First-principles data

| crystal | space group | case | method | remark | result |
|---|---|---|---|---|---|
| Si(110), with one H on each top Si atom, then modified (H replaced by F: 4.8 per nm²) | - | recoil ejection of SiF from the surface, kick along the outward normal to the group SiF as a whole, which has 3 Si-Si bonds to the surface and whose Si lies 1.29 Å below the highest atom, 1.25 nm² cell at 0 K, one trajectory after a recoil of 9.502 eV | r2SCAN molecular dynamics | - | net rise of the SiF over the first 101.49 fs 3.51 Å |
| titanium disilicide | P6₂22, No. 180 | C40 phase, under uniaxial tensile stress along [0001] | r²SCAN | - | lateral strain ε_lat parallel to [21̄1̄0] at 1% axial extension -0.1 %; lateral strain ε_lat parallel to [21̄1̄0] at 2.5% axial extension -0.2 %; lateral strain ε_lat parallel to [21̄1̄0] at 5% axial extension -0.4 %; lateral strain ε_lat parallel to [21̄1̄0] at 7.5% axial extension -0.5 %; lateral strain ε_lat parallel to [21̄1̄0] at 10% axial extension -0.7 % |
| a-SiO₂ (4.1 OH/nm²) | - | gain peak (mostly the antisymmetric deformation of CH3 bonded to O) in the infrared difference spectrum (after less before, reacting groups only, field normal to the surface, 20 cm-1 line width) of the step O-H* + Si(nPr)(OMe)3 → O-Si(OMe)3* + C3H8, A_cell = 1.5 nm² | r2SCAN+rVV10 | such values missed their lab check in r2SCAN+rVV10; one small patch, and a learned potential made the glass; the product may have lower forms | harmonic vibrational wavenumber ν̃ 1485 cm⁻¹ |
| amorphous HfO₂ surface at a coverage of 6.7 F atoms per nm² | - | surface Hf atom (bonded to 5 O and F, and to C of the adsorbate; 3.3 Å below the adsorbate-free surface's top heavy atom) beside intact adsorbed AlEt3, coverage = 0.84/nm2 | r2SCAN on r2SCAN+rVV10 geometries | one small patch, and a learned potential made the glass; the surface is metastable, as it has a lower form | net Bader charge of the hafnium atom in the ground state 2.60 e; atoms-in-molecules (AIM) charge on Hf with the core vacancy present and its charge counted 2.66 e |